Calculated properties

## CaZnGe [F-43m]
PET-MAD-S 1.6 (machine-learned potential) results
bulk modulus: 57 GPa

## LaAgGa<sub>2</sub>Al [I-4m2]
PBEsol results
bulk modulus: 87 GPa

## TaMo<sub>2</sub> [P4/mmm]
PBEsol results
bulk modulus: 259 GPa

## RbHI2 [I4/mcm]
HSE06 results
bulk modulus: 8 GPa

## Ti<sub>4</sub>RuPd [P4/mmm]
PET-MAD-S 1.6 (machine-learned potential) results
bulk modulus: 132 GPa

## AuIn2SnBi [P3m1]
MACE-MPA-0 (machine-learned potential) results
bulk modulus: 44 GPa

## Hf<sub>2</sub>Ga [I4/mmm]
N12 results
bulk modulus: 127 GPa

## TiTaP [Pmmn]
MACE-MPA-0 (machine-learned potential) results
remark: doubtful: it relaxed to a cell whose proportions differ from the given one's by over 8%
bulk modulus: 177 GPa

## NaInO<sub>2</sub> [R-3m]
PBEsol results
bulk modulus: 99 GPa

## CoMn<sub>3</sub>B<sub>2</sub> [Fmm2]
MACE-MPA-0 (machine-learned potential) results
bulk modulus: 224 GPa

## Ti<sub>2</sub>MoRu [Fm-3m]
PET-OMAD-S (machine-learned potential) results
bulk modulus: 187 GPa

## RbGaF<sub>4</sub> [P4/mmm]
PET-MAD-S 1.6 (machine-learned potential) results
bulk modulus: 59 GPa